Relaxed structures from a DFT study of Al(CH3)2 adsorbed on Al/Ni-terminated NiAl(110) precovered with 1.2 iPr-dad per nm²

They can include metastable forms and reference structures, such as a clean host or a free molecule. Learned potentials proposed many of the starting structures, and made any amorphous part.

A slab (Al57C18H38N4Ni56), relaxed in rev-vdW-DF2 with the first 56 atoms held:
173
Lattice="14.112 0 0 -4.704 11.6418 0 0 0 25" pbc="T T F"
Ni 0 0 6
Ni 7.056 0 6
Al 4.704 0.832 6
Al 11.76 0.832 6
Ni 2.352 1.663 6
Ni 9.408 1.663 6
Al 0 2.495 6
Al 7.056 2.495 6
Ni 4.704 3.326 6
Ni 11.76 3.326 6
Al 2.352 4.158 6
Al 9.408 4.158 6
Ni 0 4.989 6
Ni 7.056 4.989 6
Al -2.352 5.821 6
Al 4.704 5.821 6
Ni 2.352 6.652 6
Ni 9.408 6.652 6
Al 0 7.484 6
Al 7.056 7.484 6
Ni -2.352 8.316 6
Ni 4.704 8.316 6
Al 2.352 9.147 6
Al 9.408 9.147 6
Ni 0 9.979 6
Ni 7.056 9.979 6
Al -2.352 10.81 6
Al 4.704 10.81 6
Ni 3.528 0 8.037
Ni 10.584 0 8.037
Al 1.176 0.832 8.037
Al 8.232 0.832 8.037
Ni 5.88 1.663 8.037
Ni 12.936 1.663 8.037
Al 3.528 2.495 8.037
Al 10.584 2.495 8.037
Ni 1.176 3.326 8.037
Ni 8.232 3.326 8.037
Al -1.176 4.158 8.037
Al 5.88 4.158 8.037
Ni 3.528 4.989 8.037
Ni 10.584 4.989 8.037
Al 1.176 5.821 8.037
Al 8.232 5.821 8.037
Ni -1.176 6.652 8.037
Ni 5.88 6.652 8.037
Al 3.528 7.484 8.037
Al 10.584 7.484 8.037
Ni 1.176 8.316 8.037
Ni 8.232 8.316 8.037
Al -1.176 9.147 8.037
Al 5.88 9.147 8.037
Ni -3.528 9.979 8.037
Ni 3.528 9.979 8.037
Al 1.176 10.81 8.037
Al 8.232 10.81 8.037
Al 11.77 0.811 10.025
Ni 9.426 1.683 10.017
Al 7.083 2.526 10.039
Ni 4.73 3.342 10.017
Ni 11.75 3.315 10.026
Al 2.352 4.158 10.026
Al 9.408 4.158 10.05
Ni -0.026 4.973 10.017
Ni 7.066 5 10.026
Al 11.734 5.789 10.039
Ni 9.391 6.632 10.017
Al 7.047 7.504 10.025
Ni 7.056 9.979 10.021
Ni 7.059 0.011 10.076
Al 4.712 0.856 10.062
Al 0 2.484 10.061
Al 4.704 5.831 10.061
Al -0.007 7.46 10.062
Ni -2.355 8.305 10.076
Ni 4.667 8.332 10.114
Al 9.414 9.148 10.072
Al 2.333 9.155 10.122
Al -2.332 10.802 10.122
Al 4.699 10.809 10.072
Ni -4.667 11.625 10.114
Ni 2.342 1.619 10.155
Ni 2.363 6.696 10.155
Ni 0 9.978 10.18
Ni 12.895 1.644 11.943
Ni 1.196 3.338 11.949
Ni 3.508 4.977 11.949
Ni 5.922 6.671 11.943
Ni 10.608 0.022 11.964
Ni 5.966 1.76 11.956
Ni -1.261 6.554 11.956
Ni 8.209 8.293 11.964
Ni 3.608 0.083 12.085
Al 8.301 0.921 12.078
Al 10.615 2.46 12.144
Al 3.584 2.552 12.134
Ni 8.274 3.403 12.056
Ni 10.543 4.912 12.056
Al 1.12 5.763 12.135
Al 8.202 5.854 12.144
Al 10.516 7.394 12.078
Ni 1.097 8.232 12.085
Ni -3.583 10.007 12.061
Ni 3.584 9.95 12.061
Al -1.189 4.108 12.192
Al 5.893 4.207 12.192
Al -1.211 9.014 12.174
Al 5.92 9.169 12.175
Al 8.193 10.787 12.176
Al 1.212 10.943 12.173
Al 1.068 0.867 12.361
Al 3.637 7.448 12.362
N -2.274 9.728 13.622
N 2.275 10.229 13.622
C 1.501 9.032 13.965
C -1.5 10.925 13.965
Al 9.41 4.156 14.203
H 7.989 0.262 14.313
N 1.438 0.965 14.288
N 3.269 7.352 14.29
H 10.828 8.053 14.313
H 0.675 2.889 14.499
H 4.02 5.424 14.506
H 0.577 9.275 14.505
H -0.577 10.682 14.505
C 2.621 0.45 14.564
C 2.085 7.865 14.563
H 12.953 1.235 14.774
H 5.869 7.064 14.755
C -2.768 8.92 14.784
C 2.769 11.037 14.784
H 10.337 1.732 14.939
H 8.49 6.58 14.942
H 5.675 0.594 15.029
H -0.97 7.721 15.03
H 4.606 9.897 14.996
H 9.508 10.061 14.997
C 0.84 2.008 15.153
C 3.866 6.31 15.156
H 3.255 0.942 15.317
H 1.449 7.371 15.313
C 9.877 2.621 15.396
C 8.946 5.688 15.399
C -0.53 1.524 15.63
C 5.243 6.788 15.618
C -1.647 8.338 15.643
C -3.81 9.64 15.63
C 3.811 10.317 15.63
C 1.648 11.619 15.643
H 8.931 2.297 15.871
H 9.891 6.008 15.878
H 2.671 2.876 15.984
H 2.038 5.457 16.008
H 13.065 2.331 16.172
H 10.54 2.975 16.205
H 8.278 5.334 16.204
H 5.758 5.982 16.164
H -1.068 9.126 16.151
H 3.36 9.5 16.214
H -3.358 10.457 16.215
H 1.069 10.83 16.15
H 13.681 0.657 16.301
C 1.716 2.446 16.319
C 2.997 5.887 16.332
H 5.157 7.663 16.281
H 9.847 8.929 16.337
H 4.266 11.029 16.336
H 6.784 0.622 16.423
H -2.08 7.693 16.423
H 1.181 3.223 16.884
H 3.532 5.113 16.901
H 1.925 1.615 17.013
H 2.796 6.725 17.02

A slab (Al57C18H38N4Ni56), relaxed in rev-vdW-DF2 with the first 56 atoms held:
173
Lattice="14.112 0 0 -4.704 11.6418 0 0 0 25" pbc="T T F"
Ni 0 0 6
Ni 7.056 0 6
Al 4.704 0.832 6
Al 11.76 0.832 6
Ni 2.352 1.663 6
Ni 9.408 1.663 6
Al 0 2.495 6
Al 7.056 2.495 6
Ni 4.704 3.326 6
Ni 11.76 3.326 6
Al 2.352 4.158 6
Al 9.408 4.158 6
Ni 0 4.989 6
Ni 7.056 4.989 6
Al -2.352 5.821 6
Al 4.704 5.821 6
Ni 2.352 6.652 6
Ni 9.408 6.652 6
Al 0 7.484 6
Al 7.056 7.484 6
Ni -2.352 8.316 6
Ni 4.704 8.316 6
Al 2.352 9.147 6
Al 9.408 9.147 6
Ni 0 9.979 6
Ni 7.056 9.979 6
Al -2.352 10.81 6
Al 4.704 10.81 6
Ni 3.528 0 8.037
Ni 10.584 0 8.037
Al 1.176 0.832 8.037
Al 8.232 0.832 8.037
Ni 5.88 1.663 8.037
Ni 12.936 1.663 8.037
Al 3.528 2.495 8.037
Al 10.584 2.495 8.037
Ni 1.176 3.326 8.037
Ni 8.232 3.326 8.037
Al -1.176 4.158 8.037
Al 5.88 4.158 8.037
Ni 3.528 4.989 8.037
Ni 10.584 4.989 8.037
Al 1.176 5.821 8.037
Al 8.232 5.821 8.037
Ni -1.176 6.652 8.037
Ni 5.88 6.652 8.037
Al 3.528 7.484 8.037
Al 10.584 7.484 8.037
Ni 1.176 8.316 8.037
Ni 8.232 8.316 8.037
Al -1.176 9.147 8.037
Al 5.88 9.147 8.037
Ni -3.528 9.979 8.037
Ni 3.528 9.979 8.037
Al 1.176 10.81 8.037
Al 8.232 10.81 8.037
Al 2.358 4.17 10.047
Ni 0.014 4.991 10.029
Ni 7.081 4.981 10.022
Al -2.34 5.822 10.03
Al 4.723 5.832 10.04
Ni 9.414 6.641 10.026
Ni 2.362 6.653 10.024
Al 0.008 7.485 10.033
Al 7.054 7.478 10.037
Ni -2.34 8.298 10.024
Ni 4.697 8.313 10.008
Al 9.401 9.139 10.046
Al -2.358 10.812 10.032
Al 4.694 10.815 10.033
Al 4.69 0.829 10.125
Al 11.747 0.832 10.126
Ni 2.376 1.669 10.095
Ni 9.435 1.674 10.092
Al -0.018 2.473 10.076
Al 7.042 2.479 10.08
Ni 4.697 3.317 10.081
Ni 11.747 3.319 10.085
Al 9.415 4.173 10.064
Al 2.34 9.138 10.06
Ni 7.068 10.015 10.149
Ni 2.307 11.638 10.107
Ni 9.366 11.635 10.108
Ni 0.012 10.009 10.157
Ni 8.219 8.266 11.949
Ni -3.52 9.943 11.934
Ni 3.538 9.942 11.941
Ni 1.187 3.335 11.961
Ni 8.236 3.347 11.979
Ni 3.574 5.039 11.953
Ni 10.639 5.051 11.977
Ni -1.154 6.645 12.016
Ni 5.904 6.652 11.985
Ni 1.165 8.257 11.974
Al 1.163 0.838 12.136
Al 8.218 0.849 12.12
Ni 5.877 1.629 12.099
Ni 12.929 1.626 12.108
Al -1.119 4.194 12.077
Al 5.932 4.21 12.095
Al 10.575 7.497 12.137
Al -1.201 9.072 12.136
Al 5.858 9.073 12.123
Ni -1.241 11.519 12.064
Ni 5.804 11.528 12.058
Al 3.493 2.605 12.197
Al 10.545 2.607 12.199
Al 1.219 5.798 12.152
Al 8.263 5.812 12.203
Al 3.535 7.484 12.185
Al 1.27 10.75 12.385
Al 8.33 10.747 12.385
N 4.526 1.856 13.645
N 11.565 1.848 13.652
C 3.779 0.641 13.97
C 10.813 0.638 13.98
Al -1.186 6.462 14.343
N 7.912 10.636 14.294
N 0.892 10.666 14.32
H 12.362 3.608 14.385
H 5.249 3.654 14.38
H 2.826 0.863 14.477
H 9.858 0.861 14.484
H 9.186 9.032 14.511
H 1.704 8.766 14.577
C -0.304 11.148 14.6
C 6.716 11.124 14.576
H 3.508 10.44 14.66
C 4.897 2.699 14.828
C 11.935 2.687 14.837
H 6.901 1.878 14.985
H 9.939 3.556 15.029
H 0.618 4.629 15.009
H -0.233 1.757 15.086
H 2.862 3.44 15.105
H 6.891 8.202 15.11
H -2.815 8.337 15.184
C 8.541 9.628 15.179
C 1.55 9.672 15.199
H 6.092 10.597 15.316
H -0.917 10.65 15.368
C 0.195 5.544 15.452
H 10.614 6.726 15.45
C -2.563 7.314 15.501
C 6.051 2.124 15.641
H 1.04 6.238 15.611
C 2.935 10.205 15.573
C 13.018 2.061 15.702
C 3.695 3.044 15.708
C 10.722 3.114 15.667
H -3.955 10.995 15.699
C 7.561 8.668 15.849
H 3.492 9.442 16.139
H 5.745 1.213 16.178
H 12.633 1.177 16.23
H 10.289 2.267 16.221
H -0.217 8.815 16.184
C 9.443 10.324 16.202
H 2.854 11.117 16.185
H 3.337 2.17 16.274
H 8.135 7.865 16.335
H 6.384 2.86 16.389
H 3.982 3.817 16.437
H 11.031 3.869 16.407
H -0.213 5.296 16.448
C 0.751 9.276 16.433
H -0.751 2.783 16.458
H -2.243 7.342 16.557
H 6.955 9.155 16.63
H 10.01 9.572 16.77
H 8.85 10.92 16.912
H 1.328 8.535 17.004
H 0.563 10.139 17.094

A slab (Al57C18H38N4Ni56), relaxed in rev-vdW-DF2 with the first 56 atoms held:
173
Lattice="14.112 0 0 -4.704 11.6418 0 0 0 25" pbc="T T F"
Ni 0 0 6
Ni 7.056 0 6
Al 4.704 0.832 6
Al 11.76 0.832 6
Ni 2.352 1.663 6
Ni 9.408 1.663 6
Al 0 2.495 6
Al 7.056 2.495 6
Ni 4.704 3.326 6
Ni 11.76 3.326 6
Al 2.352 4.158 6
Al 9.408 4.158 6
Ni 0 4.989 6
Ni 7.056 4.989 6
Al -2.352 5.821 6
Al 4.704 5.821 6
Ni 2.352 6.652 6
Ni 9.408 6.652 6
Al 0 7.484 6
Al 7.056 7.484 6
Ni -2.352 8.316 6
Ni 4.704 8.316 6
Al 2.352 9.147 6
Al 9.408 9.147 6
Ni 0 9.979 6
Ni 7.056 9.979 6
Al -2.352 10.81 6
Al 4.704 10.81 6
Ni 3.528 0 8.037
Ni 10.584 0 8.037
Al 1.176 0.832 8.037
Al 8.232 0.832 8.037
Ni 5.88 1.663 8.037
Ni 12.936 1.663 8.037
Al 3.528 2.495 8.037
Al 10.584 2.495 8.037
Ni 1.176 3.326 8.037
Ni 8.232 3.326 8.037
Al -1.176 4.158 8.037
Al 5.88 4.158 8.037
Ni 3.528 4.989 8.037
Ni 10.584 4.989 8.037
Al 1.176 5.821 8.037
Al 8.232 5.821 8.037
Ni -1.176 6.652 8.037
Ni 5.88 6.652 8.037
Al 3.528 7.484 8.037
Al 10.584 7.484 8.037
Ni 1.176 8.316 8.037
Ni 8.232 8.316 8.037
Al -1.176 9.147 8.037
Al 5.88 9.147 8.037
Ni -3.528 9.979 8.037
Ni 3.528 9.979 8.037
Al 1.176 10.81 8.037
Al 8.232 10.81 8.037
Ni 7.074 0.01 10.021
Ni 9.433 1.652 10.014
Al 7.054 2.507 10.042
Ni 11.756 3.319 10.03
Al 9.416 4.176 10.026
Ni -0.031 4.985 10.007
Ni 9.383 6.662 10.046
Al -0.018 7.473 10.04
Al 7.053 7.487 10.027
Al 2.365 9.176 10.043
Al 9.395 9.163 10.038
Ni 7.033 9.991 10.019
Al 4.703 10.824 10.036
Al 4.676 0.831 10.076
Al 11.759 0.829 10.05
Ni 2.349 1.658 10.124
Al 0.004 2.502 10.068
Ni 4.704 3.35 10.075
Al 2.374 4.189 10.095
Ni 7.043 5.008 10.134
Al 4.685 5.816 10.094
Al 11.733 5.817 10.051
Ni 2.39 6.687 10.128
Ni -2.377 8.341 10.11
Ni 4.686 8.322 10.056
Ni -0.02 9.973 10.07
Al -2.364 10.813 10.13
Ni 0.033 0.018 10.167
Ni 8.346 3.292 11.891
Ni 5.794 6.826 11.943
Ni 8.213 8.313 11.94
Ni 1.174 8.354 11.905
Ni 10.516 0.013 12.034
Ni 5.88 1.655 11.958
Ni 12.897 1.675 11.959
Ni 1.155 3.4 11.969
Ni 10.542 4.979 11.995
Ni -1.26 6.636 11.977
Ni 3.587 10.075 12.044
Ni 3.496 0.031 12.103
Al 8.203 0.9 12.134
Al 1.071 5.855 12.062
Al 5.894 9.185 12.108
Ni -3.681 9.962 12.073
Al 1.243 10.836 12.091
Al 8.135 10.823 12.133
Al 3.539 2.537 12.177
Al 10.602 2.49 12.205
Al 5.961 4.068 12.23
Al -1.201 4.162 12.193
Ni 3.553 5.056 12.229
Al 10.52 7.447 12.165
Al -1.126 9.083 12.181
Al 8.164 5.807 12.3
Al 3.479 7.661 12.333
Al 1.163 0.981 12.394
N -1.448 10.301 13.642
N 6.87 5.09 13.693
C 5.845 6.134 13.813
N 3.4 6.425 13.863
C 4.483 5.597 14.041
C -2.84 10.021 13.988
Al 4.729 10.825 14.173
N 0.97 0.647 14.308
H 0.505 10.274 14.339
H 1.436 6.839 14.411
H 8.17 3.723 14.523
H 6.102 6.958 14.499
H -2.968 9.046 14.482
C -3.712 10.989 14.577
H 0.168 2.512 14.653
H 1.866 4.333 14.748
H 12.378 0.876 14.772
H 4.354 4.781 14.762
H 6.704 9.099 14.819
C -0.504 10.335 14.806
H 4.209 0.858 14.926
C 7.453 4.466 14.927
C 2.344 6.451 14.915
H 7.567 0.939 14.953
H 9.021 5.965 15.135
H -0.604 8.177 15.134
C 0.278 1.577 15.232
H 5.846 3.009 15.18
C 5.915 9.682 15.322
H 9.673 10.585 15.303
C 8.357 0.324 15.411
C 2.018 5.096 15.529
H 2.878 8.471 15.531
C -0.569 11.632 15.6
C 12.992 1.123 15.652
C 8.234 5.492 15.745
C -0.641 9.113 15.716
C 6.438 3.715 15.786
H 5.308 8.99 15.929
H 9.039 1.001 15.958
C 2.762 7.471 15.975
H 6.419 10.37 16.025
H 1.086 5.181 16.108
H 7.573 6.285 16.133
H 3.195 0.059 16.164
H 12.494 1.941 16.194
H 2.153 2.201 16.159
H 2.805 4.751 16.218
H 3.173 11.311 16.162
H 4.969 0.033 16.319
H 13.02 0.252 16.325
H 5.756 4.404 16.31
H -1.583 9.134 16.285
H 3.719 7.178 16.435
H 0.184 9.107 16.443
C 1.151 1.863 16.455
H 6.968 3.129 16.552
H 8.717 5.005 16.605
H 2 7.525 16.767
H 1.259 0.959 17.076
H 0.686 2.645 17.074
